[r2SCAN+rVV10] CuZn2AlTe4 (I-42m, #121): shear modulus = 26 GPa, Young's modulus of elasticity = 68 GPa
[r2SCAN+rVV10] MnTi3Se6 (R-3, #148): shear modulus = 40 GPa, Young's modulus of elasticity = 96 GPa